Calculated properties

Crystal, Symmetry, System, Method, Remark, Result
monoclinic hafnium(IV) oxide, -, "lutetium replacing hafnium complexed with yttrium replacing hafnium (Lu_Hf–Y_Hf), charge -1, spin 1/2, about C1 symmetry, nucleus: Lu with 7 O at 2.16 to 2.29 Å, part of the defect, 2.24 Å from the atom with the most spin", HSE06 hybrid DFT, this charge is never the stable one; the isotropic part lacks core polarization, Fermi contact hyperfine coupling of ¹⁷⁵Lu -31.7 MHz; anisotropic ¹⁷⁵Lu hyperfine constant b (A∥ = a + 2b) 1.34 MHz
CH2CH2I adsorbed on Ru(0001) precovered with 2.9 CH2CHCH2 per nm², -, 1.02 nm² cell, RPBE//rev-vdW-DF2, the same calculation in rev-vdW-DF2 missed its lab check on clean surfaces; an adsorbed state may be short-lived, "formation energy (gas-phase references: CH4, HI, H2) 3.03 eV"
Ge diffusion along the Σ5 (310)[001] symmetric tilt grain boundary in fcc Rh, -, -, r2SCAN meta-GGA, this method missed its lab check, "energy of substitutional Ge above the most favourable Ge configuration there 0.00 eV; relative energy of the substitutional Ge–vacancy pair on Rh sites, referenced to the most stable Ge state there 1.13 eV; ΔE of the Ge interstitial or interstitialcy vs. the most stable Ge configuration there 0.42 eV"
ordered Hf0.5Zr0.5O2, Pc, "gallium replacing hafnium complexed with silicon replacing hafnium (Ga_Hf–Si_Hf), polar orthorhombic phase, Hf and Zr in alternate (001) planes, charge -1, C1 symmetry, local vibrational mode: the highest of 3, mainly a stretch of O-Si", r2SCAN meta-GGA, "its lab check passed, but had no case like this", isotopic shift Δν in the harmonic approximation (³⁰Si relative to ²⁸Si at the Si atom of the defect) -10.5 1/cm; Δω_harm (¹⁶O → ¹⁸O at an O site 1.64 Å from the defect Si) -15.6 1/cm
interstitial O in amorphous In-Zn oxide (In:Zn = 1:1), -, mean over sites, HSE06 hybrid DFT, a learned potential made the glass; not checked against measurements; it may sooner change its charge at most sites; a lower hop is often missed, "lowest single-hop barrier (charge 0, the O-O bond passes to another pair of O) 1.55 eV"
cubic scandium sesquioxide, Ia-3, "nitrogen replacing oxygen complexed with a vacancy on the scandium sublattice (N_O–V_Sc), charge +1, C1 symmetry, atom: the defect's N, with 2 O and 2 Sc as neighbours", r2SCAN meta-GGA, -, "ωE (stiffest axis, all other atoms clamped) 828 1/cm; Einstein-oscillator wavenumber ν̃_E for one atom vibrating along its second-stiffest axis in an otherwise rigid lattice 682 1/cm; ν̃_E (softest axis, all other atoms fixed) 212 1/cm"
wurtzite ZnO, -, "substitutional potassium on the zinc site, charge 0, spin 1/2, about Cs symmetry, nucleus: Zn with 4 O at 1.95 to 1.98 Å, 4.67 Å from the atom with the most spin, mean of 2 alike", DD-PBE0 on HSE06 geometries, "the sign means little, as η is near 1", eQV_zz/h (⁶⁷Zn) -5.28 MHz
silicon vacancy near the interface of SiO2 with the two polar faces of 4H-SiC in model 3, -, "4H-SiC (0001) (Si face) against SiO2, interface 1, 0.6 Å deep on the 4H-SiC side, C_3O_1 site", HSE06 hybrid DFT, one site in one model; this method missed its lab check, "isotropic C-13 hyperfine parameter of the atom with the largest spin population, charge -1 127.5 MHz"
amorphous In-Ga-Zn-O (In:Ga:Zn = 2:1:3), -, "O atom (bonded to 4 In and 1 Zn; to 3 In and 1 Zn without the defect; 3.55 Å from the defect) at an O vacancy (charge +2; the missing O was bonded to 2 In and 2 Zn; nearest metals In at 2.3 Å, In at 2.6 Å, Zn at 2.7 Å, Zn at 3.0 Å and Zn at 3.1 Å)", r2SCAN meta-GGA, such values missed their lab check; a learned potential made the glass, ¹⁷O quadrupolar coupling constant C_Q 1.74 MHz; asymmetry parameter η of the electric field gradient tensor 0.59
amorphous In-Zn oxide (In:Zn = 2:1), -, "O atom (bonded to 4 In; 2.76 Å from the defect) at an O vacancy with one H 2.7 Å away (charge -1; as H on metal; the missing O was bonded to 3 In and 1 Zn; the metals nearest to the vacant site are In at 1.5 Å, In at 2.1 Å, Zn at 2.2 Å, In at 2.4 Å and In at 3.7 Å)", r2SCAN meta-GGA, "not checked against measurements; a learned potential made the glass; it may ionize in a larger cell; metals trap two of the electrons, and in HSE06 such forms are almost never as stable as charge +1; without the cell's charged background, about 0.2 eV higher per unit of positive charge; with the core hole its sign may differ", O 1s BE shift (initial state only) vs. mean O BE of the defect-free film -0.06 eV; initial-state chemical shift of the O 1s XPS binding energy from the same atom's defect-free value 0.00 eV
cubic IrAl, Pm-3m, "vacancy-assisted platinum migration, substituting for Al, as a complex with a vacant Al site", PBEsol on r²SCAN geometries, not checked against measurements; an upper bound; activation energies built on it missed their lab check, "barrier to long-range 3D migration 2.59 eV; highest saddle-point energy for solute jumps, relative to the most stable solute–vacancy pair 1.26 eV"
cubic copper, Fm-3m, "Pb solute atom at the (111) surface, unreconstructed vicinal (557), A-type steps, 12.4 Å terraces, Pb adatom attached to the step, one per 7.6 Å of step length", DFT (PBEsol), -, height relative to the unrelaxed step edge 0.24 Å; lateral position relative to the bulk-terminated step edge (lower-terrace side positive) 2.34 Å; d_min(Pb-Cu) 2.69 Å